Calculated properties

HfTeHI (space group R3m, rhombohedral), two-dimensional (2D) nanosheet, 2 layers by rVV10 (remark: doubtful) -> conduction band minimum below the vacuum level 2.74 eV
magnesium cadmium selenide MgCd<sub>2</sub>Se<sub>3</sub> (space group C2/m, monoclinic), (1 1 0) slab, 11.2 Å film by r2SCAN+rVV10 -> conduction band minimum below the vacuum level 3.94 eV
rubidium manganese vanadium chloride RbMnVCl<sub>6</sub> (space group P312, trigonal), (11-20) slab, 6.3 Å film by PBEsol -> conduction band minimum below the vacuum level 4.97 eV
VPbO<sub>3</sub>Cl(0 0 1) slab (space group Pnma, orthorhombic), 10.7 Å film by LDA -> conduction band minimum below the vacuum level 5.81 eV